Simulation summary

formula; space group; theory; formation energy per atom [eV/atom]; measured
LuBi2O4Br; P4/mmm; r²SCANh; -2.1; -
Os2FeSn; Fm-3m; DFT (r2SCAN); 0.3; -
F5Fr2HgRb; Pmc21, no. 26; DFT (r2SCAN); -2.4; -
defect chalcopyrite ZnGa2S4; I-4; r²SCAN+D4; -0.9; -
Li11N5Sr2; Cmmm, no. 65; DFT (r2SCAN); -0.5; -
CsP2Rh5Zn; P4/mmm, no. 123; DFT (r2SCAN); -0.4; -
MgNi2P; Pnma; DFT (r2SCAN); -0.6; -
SrAgP; P63/mmc; HSEsol; -0.8; -
GdRhSi; P-6m2, no. 187; DFT-PBE; -0.9; -
Ag2SSe2Te; Cc, no. 9; HSEsol; -0.1; -
divanadium pentoxide (V2O5); Cmcm, no. 63; r²SCAN+rVV10; -2.5; V2O5 (Pmmn): formation enthalpy = -373 kcal/mol (298 K)
CaO3Th; R3c, no. 161; hybrid DFT (HSE06); -3.5; -
F2HgO4Zr2; C2/m, no. 12; r²SCANh; -3.0; -
Mg3Se2Te; R3m, no. 160; HSEsol; -1.3; -
Cs2K3O4Tl; P21/m, no. 11; DFT (r2SCAN); -1.2; -
Cl9Cs5V2; F222, no. 22; r²SCAN+rVV10; -2.1; -
Na7Bi3O10; C2; DFT (r2SCAN); -1.5; -
CuPd2S4V; P-42m, no. 111; DFT (r2SCAN); -0.6; -
chromium thiobromide (CrSBr); P42/mmc, no. 131; DFT-PBE; -0.7; -
Rb2AgGaBr6; Fm-3m; HSEsol; -1.2; -
F7HfPb; P1, no. 1; DFT (r2SCAN); -3.2; -
Ba2SrBi2; P-3m1; r²SCAN+rVV10; -1.1; -
Heusler AlHfPd2; -; DFT-PBE; -0.8; -
NaSbSe2; Cc; DFT (r2SCAN); -0.7; -